First-principles data

In0.5Ga0.5As(110) surface carrying 11.0 adsorbed chlorine atoms per nm², with no adsorbates beforehand, 1.46 nm² surface cell / r2SCAN+rVV10 (remark: a rebuilt layer, which a real surface needn't reach; from a provisional projection; the alloy is an ordered stand-in) / avg. ICOHP (In–As back bonds, intact), before modification, surface In binding 1 added Cl -4.23 eV / mean ICOHP of remaining indium–arsenic back bonds after the modification at surface In attached to 1 added Cl -4.31 eV